When Fe1 Rb1 S2 in #15 is calculated with DFT-PBE, the magnetization M is 0.00 μB per atom. When caesium telluride (Cs$_{2}$Te) in #136 is calculated with r2SCAN+rVV10, the magnetization M is 0.00 μB per atom. When Ta5C2S4 in P3m1 is calculated with DFT-PBE, the magnetization M is 0.00 μB per atom. We ran DFT-PBE on LaRhIn5 in P4/mmm and found that its magnetization M is 0.00 μB per atom. When ordered BiSbTe$_{0.5}$S$_{2.5}$ in #2 is calculated with r2SCAN+D4, the magnetization M is 0.00 μB per atom. We ran DFT-PBE on Hf1 Nb2 O7 in #194 and found that its magnetization M is 0.00 μB per atom. We ran r2SCAN+U+rVV10 on Hg2 I6 Mn1 in #13 and found that its magnetization M is 0.00 μB per atom. When Li2SiO3 in C2221 is calculated with DFT-r2SCAN, the magnetization M is 0.00 μB per atom. When SrLaMn2O6 in R32 is calculated with DFT-r2SCAN, the magnetization M is 0.70 μB per atom. We ran DFT-PBE on C3 Cl5 Gd6 in #12 and found that its magnetization M is 0.00 μB per atom. We ran DFT-r2SCAN on thallium tetrathiophosphate (Tl$_{3}$PS$_{4}$) in #217 and found that its magnetization M is 0.00 μB per atom. When Ag5 O6 Pb2 in #2 is calculated with DFT-r2SCAN, the magnetization M is 0.00 μB per atom. We ran DFT-r2SCAN on Ba1 Li12 Sr4 in #187 and found that its magnetization M is 0.05 μB per atom. When As1 Cd1 Rb1 in #129 is calculated with r2SCAN+rVV10, the magnetization M is 0.00 μB per atom. When Gd1 Na1 Sr2 Te4 in #119 is calculated with r2SCAN+rVV10, the magnetization M is 0.00 μB per atom. When Pt2 Sn1 Te2 in #194 is calculated with r2SCAN+rVV10, the magnetization M is 0.00 μB per atom.